Calculated properties

## bare Pt(111) versus amorphous HfO2 with 6.7 OH per nm², initial uptake of MoO2Cl2 with no inhibitor, precursor at 10 Pa
transition-state theory on r2SCAN+rVV10 (no better than guessing on published processes) results
remark: this method missed its lab check on sticking probabilities; first steps on ideal surfaces, not a film's selectivity; one patch of a glass that a learned potential made; the limits are for a further step that takes 1 s or no time; this approach missed its lab check on selectivity; uptake on Pt(111) is rough
lower limit of log10 of the uptake rate on Pt(111) over that on HfO2 (400 °C): -3.6
lower limit of log10 of the uptake rate on Pt(111) over that on HfO2 (550 °C): -6.0
upper limit of log10 of the uptake rate on Pt(111) over that on HfO2 (400 °C): 0.0
upper limit of log10 of the uptake rate on Pt(111) over that on HfO2 (550 °C): 0.0